Q: What does r²SCAN with spin-orbit coupling give for ordered In0.5Ga0.25Al0.25P [Pc]?
A: The ΔE_valley (VBM, r2SCAN) is 0.000 meV.

Q: What does r²SCAN with spin-orbit coupling give for ordered In0.3Al0.7Sb [C222]?
A: The ΔE_valley (VBM, r2SCAN) is 0.000 meV.